Simulation summary

formula; space group; functional; static refractive index n(0); electronic part of the relative permittivity (ε_el); RI at 589 nm; optical anisotropy Δn in the long-wavelength limit; Δn at 589 nm; lowest photon energy with direct absorption coefficient α_dir ≥ 1 μm⁻¹ [eV]
AuHgCsSe2; Cmme; r2SCAN+rVV10 shifted to the HSE06 gap; 2.54; 6.43; 2.85; 0.075; 0.069; 2.35
CrSnO4; P21/c; r2SCAN+U shifted to the HSE06 gap; 2.59; 6.71; 2.85; 0.349; 0.145; 1.71